With r²SCAN, we obtain for B19 MoRh a formation enthalpy of -0.19 eV/atom.
With r²SCAN, we obtain for ZrSnO4 (space group Cmmm) a V/N of 12.5 Å³ per atom.
With r²SCAN, we obtain for DyCuIn (space group P-62m) (remark: 4f levels left out) a computed energy band gap of 0.00 eV.
With revTPSS, we obtain for WRh$_5$ (space group #65) a formation enthalpy of -0.20 eV/atom.